Simulation summary

At the PBE+D3(BJ) level, KLaSiCO6 (space group Pmn2_1) (remark: doubtful: it includes the strain energy of another functional's geometry) shows an energy of mixing from KLaC2O6 and KLaSi2O6 in the Pmn21 structure of 7.589 meV/atom.